Calculated properties

When N5 Nb2 Ta3 (#187) is calculated with vdW-DF, the DOS within ~0.4 eV of E_F is 0.117 states/eV per atom. We ran PBEsol on a neutral Ru vacancy (next to 3 Ga and 6 U) in URuGa (P31m) (27-atom cell) and found that its DOS within ~0.4 eV of E_F is 1.544 states/eV per atom, its spin polarization near the Fermi level is 1.61 % and its max. atomic spin moment m_s is 0.137 μ_B. When a neutral native B interstitial (B_i) in B1 Mg1 (#166) (cell size N_atoms = 52) is calculated with PBEsol, the DOS within ~0.4 eV of E_F is 0.232 states/eV per atom. We ran PBEsol on neutral antisite Fe on the Co sublattice (Fe_Co) (site 2 of 3) in Co5 Fe1 Ni12 (#65) (cell size N_atoms = 36) and found that its DOS within ~0.4 eV of E_F is 1.082 states/eV per atom, its spin polarization near the Fermi level is -58.49 %, its total spin magnetic moment of the cell is 38.25 μ_B and its max. atomic spin moment m_s is 2.694 μ_B.